DFT results

CCSD(T)//ωB97X-D3(BJ) gives dissociative electron capture by gaseous H2CS to give HCS + H⁻ (remark: not checked against measurements) a thermochemical threshold Eth(0 K) of 3.18 eV.

PBEsol gives Pca2₁ ZrO2 with 6.25% Al on cation sites, compensated by vacancies on 1.56% of O sites ((111) film, -1% biaxial strain, Zr30Al2O63 SQS cell, homogeneous polarization switching via Pbcm with O crossing the cation planes) (remark: the same calculation in r2SCAN+rVV10 missed its lab check; the polar phase is strongly distorted; real films switch at far lower fields) an Ec (intrinsic, max. path slope, forward) of 15.9 MV/cm and an intrinsic coercive field from max. dE/dP along the path, backward switching of 13.2 MV/cm.

rev-vdW-DF2 gives MoI2 adsorbed on Si-terminated Mo3Si(110) a Bader net charge Q_ads of -0.33 e, a ΔWF on adsorption, 1.35 nm² per adsorbate of 0.13 eV and a highest harmonic wavenumber of the adsorbate of 211 cm^-1.

PBE0-D3(BJ)//ωB97X-D3(BJ) gives the gas-phase dissociative ionization e⁻ + InH2(OMe) → InH2⁺ + OCH3 + 2 e⁻ (remark: not checked against measurements) a thermochemical threshold Eth(0 K) of 9.83 eV.